DFT results

formula, symmetry, case, theory, remark, result
Cs8Al8AsTe15, P1, -, r2SCAN+D3(BJ)-ATM, -, largest atomic spin magnetic moment 0.406 μ_B
HfSTe, P3m1, "freestanding sheet, N = 2 layers", HSE12s, -, electron affinity χ 4.61 eV
A15 IrV3, -, "Pt dopant on an Ir site, 12.5% Pt doping", r2SCAN+rVV10, -, density of electronic states g(E) within roughly 0.4 eV on either side of the Fermi level 0.760 states/eV per atom
Hf2TaS3Te3, -, "Bi substituting for Te (site 2 of 3) in a sheet, 1 in 9", r2SCAN-L, doubtful, WF 4.52 eV